| Compound | Space group | Case | Functional | Lowest Γ-point phonon frequency excluding acoustic modes (imaginary reported as negative) [1/cm] |
|---|---|---|---|---|
| rhombohedral ZrSi4N5 | R-3m | - | MACE-MPA-0 (machine-learned potential) | -305.7 |
| tetragonal bismuth arsenate | I-4 | 0.5 GPa | PBEsol | 42.00 |